First-principles data

crystal  system  functional  remark  Rh-O distance in the transition state (breaking bond) [Å]  magnitude of the transition state's imaginary frequency (rigid slab) [cm-1]  net Bader charge on the adsorbate in the transition state [e]  zero-point correction to the forward barrier [eV]
reaction Rh(acac)(CO)* → Rh(acac)* + CO* on Al/Rh-terminated RhAl(110)  acac: acetylacetonate  rev-vdW-DF2  an earlier saddle may be higher  2.48  101  -2.24  -0.03
the reaction Rh(CH3C(O)CHC(CH2)O)(cod)* → Rh(cod)* + CH3C(O)CHC(CH2)O* on Rh(111)  cod: 1,5-cyclooctadiene  rev-vdW-DF2  -  2.55  46  -0.34  -0.05